Computed values

compound	case	theory	remark	result
C3≡Si• dangling bond near the SiO2/4H-SiC(11-20) interface	0.8 Å into the 4H-SiC from interface 2, total charge 0, reaction: Si-H → bare Si + H in a nearby bond	RPBE	one path at one site in one model; the bonds that change differ from those named; an end point may not be fully relaxed; a higher saddle may be missing; more than one step, with one saddle converged; the path dips below its end; the same calculation in HSE06 missed its lab check	energy of the transition state relative to the final state 1.28 eV
non-defect O atom near the interface of a-In2O3 with an a-HfO2 overlayer	4.2 Å into the amorphous In2O3 from interface 2, total charge +1, reaction: O-H → H on another O, sought towards the channel's middle	DFT-r2SCAN	one path at one site in one model; an end point may not be fully relaxed; may include a change elsewhere in the stack; the path dips below its end; not checked against measurements	energy of the transition state relative to the final state 0.60 eV
(001)-oriented silicon with a chemisorbed hydrogen adlayer (2×1 reconstruction)	reaction SiH3CH3(g) + H* → SiH2CH3* + H2(g) (exchange with a surface group; the two bonds swap partners) at a surface Ge atom next to Si, 2.36 nm² cell	RPBE//r2SCAN+rVV10	not checked against measurements; a state may be no true minimum	E_a,rev (from adsorbed products) 2.21 eV
α-cristobalite SiO2(101) with 4.9 single silanols per nm²	etch step (*O)3Si(OCH3) + HF(g) + H2O(g) → (*O)2SiF(OCH3) + *OH + H2O(g) (HF breaking the Si-O back bond, with H2O as the proton's relay), 1.63 nm² cell	HSE06-D3(BJ)//r2SCAN+rVV10 with a CCSD(T) cluster correction	r2SCAN+rVV10 missed its lab check on barriers; the product is barely a minimum	reverse barrier height measured from the adsorbed product state 0.12 eV
Ge dangling bond with three Ge back-bonds in the near-interface region of Ge(001) covered by Al2O3	0.7 Å into the Ge from interface 1, the upper (001) face of Ge against Al2O3, total charge +1, reaction: among the atoms of Ge-H + H in a bond of the channel, a step that breaks Ge-Ge, Ge-H, Ge-O and Ge-H and forms Ge-Ge, Ge-O and O-H	DFT-HSE06	one path at one site in one model; a more direct path may be much lower; an end point may not be fully relaxed; more than one step, with one saddle converged; the path dips below its end; not checked against measurements	energy of the transition state relative to the final state 1.85 eV
a regular O atom near the interface of amorphous Al2O3 on amorphous InGaZnO4	3.1 Å into the amorphous Al2O3 from interface 2, total charge +1, reaction: O-H → H on another O, sought towards the channel's middle	HISS	one path at one site in one model; may include a change elsewhere in the stack; the products have a lower arrangement; not checked against measurements	energy of the transition state relative to the final state 0.39 eV; reaction energy, ΔE -0.19 eV
H-terminated Si(100)-(2×1), one H per dimer atom	etch step F2(g) → 2 F (together on a further Si), with the surface's Si-Si and Si-H parted (the first reaction of F2 near the Si-Si dimer bond of (*Si)2(*SiH)SiF), 1.18 nm² cell	HSE06-D3(BJ)//r2SCAN+rVV10	r2SCAN+rVV10 missed its lab check on barriers; another bond may react more easily; other bonds change too; the saddle may be that of another motion	activation barrier in the reverse direction 7.29 eV
SiO2 on Si0.75Ge0.25(001) strained to Si	Si dangling bond (backed by two Si and one Ge, a model of the Pb1 centre) near the interface, 1.0 Å into the Si0.75Ge0.25 from interface 1, total charge 0, reaction: Si• + HF → Si-F + H	RPBE	one path at one site in one model; a route with other bond changes is lower; an end point may not be fully relaxed; more than one step, with one saddle converged; not checked against measurements	energy of the transition state relative to the final state 1.03 eV
intact Al–O bond near the amorphous Al2O3/amorphous InGaZn4O7 interface	0.9 Å into the amorphous Al2O3 from interface 1, total charge 0, reaction: Al-O + H2 → Al-H + H-O	r2SCAN+rVV10	one path at one site in one model; not checked against measurements	energy of the transition state relative to the final state 0.39 eV
hydroxylated bixbyite Y2O3(111) with 3.1 bridging OH/nm²	reaction O-H* + HfCl4 → O-HfCl3* + HCl (first ligand exchange), 1.94 nm² cell	ωB97M-V//r2SCAN+rVV10	r2SCAN+rVV10 missed its lab check on barriers; a barrierless path may exist; a lower path may exist; other bonds change too; the saddle may be that of another motion	activation energy of the reverse reaction starting from the adsorbed products 0.03 eV; E_a,overall incl. desorption (largest energy increase from any state to a later one) 2.05 eV
SiO2 on Si0.5Ge0.5(001) strained to Si	Si dangling bond (backed by two Si and one Ge, a model of the Pb1 centre) near the interface, 1.0 Å into the Si0.5Ge0.5 from interface 1, total charge +1, reaction: Si-H + H on an anion → bare Si + H2	HISS	one path at one site in one model; the products have a lower arrangement; the same calculation in HSE06 missed its lab check	energy of the transition state relative to the final state 0.22 eV
O vacancy near the o-Hf0.5Zr0.5O2(100)/a-SiO2 interface	5.0 Å into the amorphous SiO2 from interface 1, total charge +1, reaction: Si-H-Si → Si-Si + H on a nearby anion	HISS	one path at one site in one model; the end differs between HSE06 and r2SCAN; not checked against measurements	energy of the transition state relative to the final state 0.62 eV; reaction energy, ΔE 1.07 eV
regular Si–Si pair bond in the near-interface region of Si4O5N2 on Si(001)	1.0 Å into the Si from interface 1, total charge +1, reaction: among the atoms of Si-H-Si, a step that breaks Si-H and Si-H and forms Si-Si and O-H	DFT-r2SCAN	one path at one site in one model; a more direct path may be much lower; the products have a lower arrangement; not checked against measurements	energy of the transition state relative to the final state 0.56 eV
a Ga dangling bond (backed by three N) near the interface of Al2O3 on Al0.25Ga0.75N(0001)	0.9 Å into the Al0.25Ga0.75N from interface 1, the Ga face, (0001), of Al0.25Ga0.75N against Al2O3, total charge 0, reaction: Ga• + NH3 → Ga-NH2 + H	HISS	one path at one site in one model; the released atom ends up bonded, not free; not checked against measurements	energy of the transition state relative to the final state 0.40 eV
Si DB with Si_2O backbonding near the HfO2/Si(001) interface	0.6 Å into the Si from interface 2, the lower (001) face of Si against HfO2, total charge 0, reaction: Si• + NH3 → Si-NH2 + H	r2SCAN+rVV10	one path at one site in one model; the bonds that change differ from those named; the released atom ends up bonded, not free; not checked against measurements	energy of the transition state relative to the final state 0.54 eV
Ru(0001) + 4.0 Cl nm⁻² (terrace)	etch step *RuCl + *Cl → RuCl2(g) (the Ru is an adatom, and takes Cl from the terrace), 1.01 nm² cell	RPBE//r2SCAN+rVV10	not checked against measurements; a higher saddle may lie on the way; the product is barely a minimum	E_a,rev (from the adsorbed products) 0.01 eV
Ge dangling bond backed by two Si and one Ge near the interface of SiO2 on relaxed Si0.25Ge0.75(001)	0.9 Å into the Si0.25Ge0.75 from interface 1, total charge 0, reaction: Ge-H → bare Ge + H in a nearby bond	HISS	one path at one site in one model; the products have a lower arrangement; the same calculation in HSE06 missed its lab check	energy of the transition state relative to the final state 0.44 eV; reaction energy, ΔE 2.04 eV
an O vacancy near the interface of amorphous HfO2 on amorphous InGaZn4O7	1.8 Å into the amorphous InGaZn4O7 from interface 1, total charge +1, reaction: H in the O vacancy → the vacancy + H on a nearby anion	HISS	one path at one site in one model; more than one step, with one saddle converged; the products have a lower arrangement; not checked against measurements	energy of the transition state relative to the final state 1.06 eV
Ge DB with Ge_2O backbonding near the SiO2/Ge(001) interface	0.6 Å into the Ge from interface 1, total charge 0, reaction: Ge• + H2O → Ge-OH + H	LC-ωPBE	one path at one site in one model; the bonds that change differ from those named; the released atom ends up bonded, not free; an end point may not be fully relaxed; not checked against measurements	energy of the transition state relative to the final state 0.62 eV
Si dangling bond with mixed back-bonding (two O, one Si) near SiO2-covered Si(110)	1.4 Å into the amorphous SiO2 from interface 1, total charge 0, reaction: Si• + NH3 → Si-NH2 + H	RPBE	one path at one site in one model; the released atom ends up bonded, not free; an end point may not be fully relaxed; more than one step, with one saddle converged; the path dips below its end; not checked against measurements	energy of the transition state relative to the final state 0.58 eV
otherwise H-covered 4H-SiC(0001) with bilayer steps	reaction BH2* → BH* + H* (decomposition of an adsorbed fragment; the group's H moves to a surface C atom that is two bonds from its site) at two neighbouring atoms of a step's edge (C-BH2 and bare C), 2.62 nm² cell	ωB97M-V//r2SCAN+rVV10 with a CCSD(T) cluster correction	r2SCAN+rVV10 missed its lab check on barriers; other bonds change too	ΔE‡_rev 1.76 eV
otherwise H-covered Si(001)-2×1, with one As atom just under the site	reaction Ge2H6(g) → GeH3* + GeH3* (dissociative adsorption) at the two atoms of one dimer (bare Si and bare Si), 2.36 nm² cell	HSE06-D3(BJ)//r2SCAN+rVV10	r2SCAN+rVV10 missed its lab check on barriers; its electronic state is in doubt	ΔE‡_rev 2.08 eV
non-defect O atom near the interface of a-InGaZnO4 with an a-SiO2 overlayer (interface model 2)	1.7 Å into the amorphous SiO2 from interface 1, total charge +1, reaction: O-H → H on another O, sought towards the channel's middle	DFT-r2SCAN	one path at one site in one model; not checked against measurements	energy of the transition state relative to the final state 1.12 eV
Ge(110) with a monolayer of H (one on each outermost Ge atom)	etch step (*Ge)(*GeH)2GeH + HCl(g) → (*Ge)(*GeH)2GeCl + H2(g) (HCl replacing H), 1.36 nm² cell	HSE06-D3(BJ)//r2SCAN+rVV10	r2SCAN+rVV10 missed its lab check on barriers; a state may be no true minimum	reverse barrier height measured from the adsorbed product state 1.94 eV
O vacancy in the vicinity of the a-InGaZnO4/a-HfO2 interface	0.5 Å into the amorphous InGaZnO4 from interface 2, total charge +1, reaction: H in the O vacancy → the vacancy + H on a nearby anion	HISS	one path at one site in one model; the products have a lower arrangement; not checked against measurements	energy of the transition state relative to the final state 0.58 eV; reaction energy, ΔE 1.10 eV
dangling bond on a Ge atom back-bonded to three O atoms near the interface between nitrided GeO2 and Ge(001)	5.1 Å into the amorphous GeO2 from interface 1, total charge 0, reaction: Ge• + H2 → Ge-H + H	HISS	one path at one site in one model; the end was held apart, and is no minimum; a doubtful saddle; no saddle lies above both ends; not checked against measurements	energy of the transition state relative to the final state 0.00 eV
O vacancy near the interface of amorphous Al2O3 on cubic bixbyite In2O3(001)	4.7 Å into the bixbyite In2O3 from interface 1, total charge 0, reaction: the O vacancy + H2 → 2 H on its cations	r2SCAN+rVV10	one path at one site in one model; an end point may not be fully relaxed; not checked against measurements	energy of the transition state relative to the final state 1.32 eV
hydroxylated α-Al2O3(0001), with 15.3 bridging OH per nm²	etch step *Al + *OH + HCl(g) + H2O(g) → *Al-Cl + H2O(g) + H2O(g) (HCl turning OH into H2O, with H2O as the proton's relay), 1.37 nm² cell	HSE06-D3(BJ)//r2SCAN+rVV10	not checked against measurements; a barrierless path may exist; a higher saddle may lie on the way; a lower path may exist; the saddle covers only a later part of the step; the saddle covers only part of the step; the saddle may be that of another motion	E_a,rev (from the adsorbed products) 0.44 eV
unsaturated Si bond on an Si atom bonded to one Ge, one O and one Si near the interface of HfO2/SiO2 on Si0.75Ge0.25(001) with the in-plane lattice constant of Si	0.6 Å into the Si0.75Ge0.25 from interface 1, the upper (001) face of Si0.75Ge0.25 against SiO2, total charge 0, reaction: Si-H + H2O → Si-OH + H2	HISS	one path at one site in one model; the products have a lower arrangement; not checked against measurements	energy of the transition state relative to the final state 1.67 eV
amorphous Si3N4 with NH2 and NH surface densities of 4.3 and 4.3 nm⁻²	etch step (*N)3Si(NH2) + HF(g) → (*N)2SiF(NH2) + *NH (HF breaking the Si-N back bond), at the Si that starts bonded to N at 1.72, N at 1.75, N at 1.77 and N at 1.77 Å, whose 1.77 Å bond breaks, 1.16 nm² cell	HSE06-D3(BJ)//r2SCAN+rVV10 with a ωB97M-V cluster correction	r2SCAN+rVV10 missed its lab check on barriers; a higher saddle may lie on the way; its edge-sharing tetrahedra may be unusually reactive; one patch of a glass that a learned potential made; one site of one small amorphous model; the saddle covers only a later part of the step; the saddle covers only part of the step; the surface is metastable, as it has a lower form	backward activation energy E_a,b 2.15 eV
ScF3(100) at its fivefold site	ligand transfer F* + HCl → Cl* + HF, which hands Cl to a top Sc atom (originally bonded to 5 F), 1.62 nm² cell	ωB97M-V//r2SCAN+rVV10	r2SCAN+rVV10 missed its lab check on barriers; a barrierless path may exist; a higher saddle may lie on the way; a lower path may exist; the saddle covers only a later part of the step; the saddle covers only part of the step; the saddle may be that of another motion	E_a,rev (from the adsorbed products) 0.12 eV
a regular Si-O bond near the interface of amorphous ZrO2 on amorphous SiO2	1.4 Å into the amorphous SiO2 from interface 1, total charge 0, reaction: Si-O + H2 → Si-H + H-O	HISS	one path at one site in one model; the products have a lower arrangement; not checked against measurements	energy of the transition state relative to the final state 1.15 eV; reaction energy, ΔE 3.02 eV